Simulation summary

A complex of carbon on the oxygen site and silicon on the hafnium site in baddeleyite-type HfO2 (charge -1, spin 1/2, on the O site with 4 Hf at a mean 2.20 Å, about C1 symmetry, nucleus: Si with 3 O at 1.66 to 1.74 Å and 1 C at 1.85 Å, part of the defect, 1.85 Å from the atom with the most spin) was studied in r2SCAN on HSE06 geometries (remark: this charge is never the stable one), where its Voronoi spin population of the atom equals 0.000 electrons.
A complex of aluminum on the silicon site and a carbon vacancy defect in 3C-SiC [F-43m] (3C polytype, charge 0, spin 1/2, about Cs symmetry, nucleus: Si with 3 C at 1.86 to 1.91 Å, 3.22 Å from the atom with the most spin, mean of 2 alike) was studied in PBEsol on HSE06 geometries (remark: another electronic state than HSE06's), where its Voronoi spin population of the atom equals 0.031 electrons.